Computed values

crystal	space group	case	functional	remark	result
dissociation of adsorbed CH3CHCH2 into adsorbed CH3CHCH and H on Mo(110)	-	-	r2SCAN+rVV10//rev-vdW-DF2	the same calculation in rev-vdW-DF2 missed its lab check	activation energy from the adsorbed reactant 0.43 eV; ETS relative to the gas-phase reactant -1.54 eV
the gas-phase reaction SeCl(NHtBu) → SeCl + NHtBu	-	-	ωB97M-V//PBE0-D3(BJ) in PySCF	not checked against measurements	bond-breaking enthalpy at 298 K 249.6 kJ/mol
cyclo[CH2CH2CHCHCH] adsorbed on Co/Si-terminated CoSi(100)	-	-	rev-vdW-DF2	-	q_ads (Bader) -0.69 e; Δφ on adsorption at 1.17 nm² per adsorbate -0.46 eV; highest harmonic wavenumber of the adsorbate 3077 cm^-1
amorphous In-Ga-Zn-O (In:Ga:Zn = 3:2:1)	-	Ga atom (bonded to 4 O; 2.84 Å from the defect) at an O vacancy (charge +2; the missing O was bonded to 2 In, 1 Ga and 1 Zn; nearest metals Zn at 2.5 Å, In at 2.8 Å, Ga at 2.8 Å, In at 3.3 Å and In at 3.5 Å)	r2SCAN	such values missed their lab check; a learned potential made the glass; includes a lasting rearrangement of the glass; the sign means little, as η is near 1	⁷¹Ga quadrupole coupling constant (C_Q) 33.3 MHz; quadrupolar asymmetry parameter ηQ 0.96
Zn_Si in IrSi(011) (Si termination, depth 1.5 Å)	-	indices refer to a cell with b < a < c	RPBE on rescaled rev-vdW-DF2 geometries	the same calculation in rev-vdW-DF2 missed its lab check on pure metals	ΔE_sub (Zn from Zn(s), Si to Si(s)) 1.75 eV; energy of the impurity at this site relative to the same kind of site 4.5 Å deep (negative means more stable here) 0.02 eV
ordered InAs0.25P0.75	P-43m, #215	Zn(i), ordered alloy	G0W0 from r2SCAN + r2SCAN+rVV10 relaxation energies	a lower state may be missing; not converged with the cell's size; not checked against measurements	(+/2+) CTL above the VBM 1.17 eV
PbPt	P63/mmc, #194	single-crystalline, (0001) top surface, in-plane current with I ⟂ [11-20], specularity parameter p = 0 at all surfaces	r2SCAN + a Boltzmann size-effect model	not checked against measurements; its bulk resistivity comes from a calculation that missed its lab check	295 K resistivity of a square nanowire, 5 nm × 5 nm cross-section 30.7 μΩ-cm; 295 K resistivity of a square nanowire, 10 nm × 10 nm cross-section 22.1 μΩ-cm; 295 K resistivity of a square nanowire, 20 nm × 20 nm cross-section 17.7 μΩ-cm
gaseous IrI	-	name: iridium monoiodide	B2GP-PLYP-D3(BJ)//ωB97X-D3(BJ)	not checked against measurements; a ground state's spin is unsure	adiabatic electron affinity (AEA) 1.94 eV
clean TiN (100) facet	-	MoCl5 adsorbed on a full inhibitor layer of pyrrole (bound by pyrrole → C4H4N* + ½ H2; 3.9 per nm²), at a gas pressure of 10 Pa, in a 1.78 nm² simulation cell	transition-state theory on optB88-vdW//r2SCAN+rVV10	not checked against measurements; with estimated vibrations	log10 θ_mol,eq (fractional, non-reactive) at 400 °C -1.1
bromine-terminated silicon (100) in the 2×1 reconstruction (one Br at each end of every dimer)	-	one impact of a neutral 25 eV Ar atom, incident along the normal, on a line that passes 0.53 Å from Si 2.5 Å below the top and 1.39 Å from Si 3.8 Å below the top, slab at 0 K, depths below the host's highest atom, negative above it	r2SCAN molecular dynamics	one trajectory, not a mean	kinetic energy of the substrate at t = 464.7 fs 7.39 eV; kinetic energy of the substrate at t = 506.7 fs 6.37 eV
Ce-alloyed polar Pca2₁ ZrO2 with Ce on 12.5% of cation sites	-	(001) epitaxial film, -2% biaxial strain, alloy modeled by one Zr28Ce4O64 SQS	r2SCAN+rVV10	-	mean net Bader charge of Ce 2.41 e; mean net Bader charge of Zr 2.69 e; mean net Bader charge of O -1.33 e
gaseous MnBr(CO)5	-	name: bromopentacarbonylmanganese	binary-encounter-Bethe (BEB) theory on Hartree-Fock orbitals with an ωB97M-V threshold	not checked against measurements; its ionization threshold is unsure; Hartree-Fock's electronic state may differ from DFT's	total electron-impact ionization cross section at 70 eV 18.9 Å²; total electron-impact ionization cross section at 100 eV 19.3 Å²; total electron-impact ionization cross section at 200 eV 16.5 Å²; total electron-impact ionization cross section at 500 eV 10.3 Å²; total electron-impact ionization cross section at 1000 eV 6.45 Å²
amorphous In-Ga-Zn oxide (In:Ga:Zn = 1:1:4)	-	O atom (neighbours Ga at 1.86 Å (which has 4 O), Zn at 2.07 Å (4 O), Zn at 2.09 Å (4 O), In at 2.19 Å (5 O); 2.15 Å from the defect) at an O vacancy (charge 0; the missing O was bonded to 1 In, 1 Ga and 1 Zn; nearest metals In at 1.9 Å, Zn at 2.0 Å, Ga at 2.0 Å, Zn at 3.2 Å and Zn at 3.3 Å)	LAK with a full core hole on r2SCAN geometries	such values missed their lab check; a learned potential made the glass; it may ionize in a larger cell	change in oxygen K-edge X-ray absorption onset energy from that of the same atom without the defect -0.24 eV; ΔE_centroid (O K-edge XAS, relative to the same atom without the defect) 0.02 eV
homogeneous gas-phase protolytic reaction between Rh(CH2CHCH2)3 and H2O2 producing Rh(CH2CHCH2)2(OOH) and CH3CHCH2	-	-	PBE0-D3(BJ)//ωB97X-D3(BJ)	the same calculation in ωB97M-V missed its lab check on transition metals' reaction enthalpies	ΔH of reaction at 298 K 37.7 kJ/mol
gaseous InH	-	name: indium monohydride	ωB97X-D3(BJ)	-	net Hirshfeld charge on the In atom 0.23 e; net Hirshfeld charge on the H atom -0.23 e
elementary step CH3NCH* + * → CH3N* + CH* on Al-terminated RuAl(100)	-	-	harmonic transition-state theory on rev-vdW-DF2	this method missed its lab check on barriers	log10 kf(200 °C) in s⁻¹ -0.6; log10 kf(300 °C) in s⁻¹ 1.9; log10 kf(400 °C) in s⁻¹ 3.7; log10 of the reverse rate constant in s⁻¹ at 300 °C, per site at unit coverages 6.6
(110) surface of ZnF2	-	reaction Zn* + F* + Sn(acac)2(g) → Zn(acac)* + SnF(acac)(g) at a top Zn atom (originally bonded to 5 F), surface area of 1.65 nm² per cell	RPBE//r2SCAN+rVV10	not checked against measurements	reaction energy of ligand uptake -0.08 eV
clean C54-TiSi2(001)	-	tricarbonyl(trimethylenemethane)ruthenium adsorbed on a full inhibitor layer of 3-hexyne (bound by hexyne → C6H9* + H*; 2.6 per nm²), less one molecule per cell,, A = 1.57 nm² per cell	rev-vdW-DF2//r2SCAN+rVV10	not checked against measurements; the slab has a lower form	adsorption energy of the intact molecule, negative when bound -0.91 eV
2H-MoS2	P63/mmc	Ce on Mo's site	r2SCAN+rVV10 with HSE06 band edges	less sure for a partly filled d or f shell; not checked against measurements	(2−/−) CTL above the VBM 0.80 eV; (2−/−) CTL below the CBM 0.68 eV
amorphous SiOₓ with x = 1.5 (modelled as Si44O66)	-	reaction Si-O + H2O → Si-OH + H-O of one molecule with one Si-O bond, at one 1.64 Å bond picked for a low transition state, with the attacked Si bonded to 3 O and 1 Si, and the leaving O to 2 Si at an angle of 141° to the bond	transition-state theory on r2SCAN+rVV10	not checked against measurements; the glass is a bond-switching model; no tunnelling or back reaction	log10 of the frequency factor in s⁻¹ at 900 °C, zero-point term included 12.0
α-Al2O3	R-3c, #167	Ga(Al), charge 0, atom: Al with 6 O at 1.85 to 1.97 Å, 3.5 Å from the defect	r2SCAN ΔSCF	such values missed their lab check, which had only other elements	Al 2p BE shift vs. pristine crystal -0.04 eV; initial-state contribution to the Al 2p core-level shift relative to the perfect crystal -0.03 eV; core-hole screening component of the aluminum 2p XPS chemical shift vs. the defect-free crystal -0.01 eV
amorphous SiO2 surface with an OH density of 4.1 nm⁻²	-	H2 adsorbed on a full inhibitor layer of methanesulfonic acid (bound by MeSO3H + OH* → CH3SO3* + H2O; 3.4 per nm²), A = 1.45 nm² per cell	transition-state theory on r2SCAN+rVV10	this method missed its lab check on layers' densities and losses; one patch of a glass that a learned potential made; the slab has a lower form	Arrhenius desorption activation energy of the intact molecule at 250 °C 0.00 eV; log10 of the prefactor of molecular desorption in s⁻¹ at 250 °C 12.8; log10[k_des,mol (s⁻¹)] at 150 °C 12.7; log10[k_des,mol (s⁻¹)] at 250 °C 12.8; log10[k_des,mol (s⁻¹)] at 350 °C 12.8; log10[k_des,mol (s⁻¹)] at 450 °C 12.7
the reaction TiCl* + H* → Ti* + HCl* on Al-terminated Al3Ti(110)	-	-	RPBE//rev-vdW-DF2	a lower minimum lies just before the saddle; the top lies below the separated reactants or products	reaction barrier referenced to the separately adsorbed reactants 2.11 eV
HI adsorbed on the Si-terminated (112) surface of tetragonal WSi2	-	-	detailed balance with unit sticking on rev-vdW-DF2	this method missed its lab check on binding energies; some starts fell apart, so it may be short-lived	common logarithm of the desorption rate coefficient k_des in s⁻¹ at 200 °C 11.5; common logarithm of the desorption rate coefficient k_des in s⁻¹ at 300 °C 12.0; common logarithm of the desorption rate coefficient k_des in s⁻¹ at 400 °C 12.3
gas-phase dissociative ionization e⁻ + HfCl3(StBu) → HfCl3 + StBu⁺ (rearranged) + 2 e⁻	-	-	ωB97M-V//ωB97X-D3(BJ)	not checked against measurements	0 K thermochemical threshold energy 10.26 eV
SiF4/H:4H-SiC(0001), with each top-layer Si bonded to a single H	-	coverage 1.02 × 10¹⁴ cm⁻², molecular state	rev-vdW-DF2//r2SCAN+rVV10	not checked against measurements	adsorption energy (negative if bound) -0.15 eV
HfO2 (polar orthorhombic Pca2₁) doped with Lu on 6.25% of the cation sublattice and charge-balanced by vacancies on 1.56% of O sites	-	fully relaxed at zero stress, one Hf30Lu2O63 special quasirandom structure, uniform switching path that exchanges the polar and spacer layers	PBEsol	not checked against measurements; another path to the same state is lower	switching barrier Eb 95.8 meV per formula unit
Ni(CH3N(CH3)CH2C(CH3)O)(dmap) adsorbed on Si-terminated NiSi2(111)	-	dmap: 1-dimethylamino-2-propoxide	rev-vdW-DF2	this method missed its lab check	formation energy relative to Ni(s), CH4(g), H2O(g), NH3(g) and H2(g) 7.04 eV
polar orthorhombic ZrO2 with both Si substitution (3.12% of cation sites) and uncompensated O-site vacancies (3.12% of O sites)	-	zero external stress, single Zr31SiO62 SQS cell, concerted ferroelectric switching by O migration across the cation layers via Pbcm	r2SCAN+rVV10	not checked against measurements	switching barrier Eb 127.3 meV per formula unit; E_reversed − E_initial (dopants fixed in place) 17.0 meV per formula unit; ½ΔP on switching, c-axis component 70.6 μC/cm²
O vacancy in the vicinity of the a-In3GaZn2O8/a-Al2O3 interface	-	within a-Al2O3, 2.1 Å beyond interface 2, first shell of 2 Al	TASK	one site in one model; a metastable level in HSE06; the same calculation in HSE06 missed its lab check	(+1/0) charge transition level above the a-In3GaZn2O8 VBM 1.84 eV
the gas-phase oxidative addition PtCl2(CO) + SiH4 → PtH(SiH3)Cl2(CO)	-	-	ωB97X-D3(BJ)	a species has a lower, rearranged form; the bond is only partly broken in the product	S(products) − S(reactants) at 298 K and 1 bar -140.2 J/(mol K); reaction zero-point energy change ΔE_ZPE 10.3 kJ/mol
dissociative (e,2e) reaction of gas-phase AlBr2I leading to neutral AlBr2 and the I⁺ ion	-	-	B2GP-PLYP-D3(BJ)//ωB97X-D3(BJ)	not checked against measurements	0 K thermochemical threshold energy 13.65 eV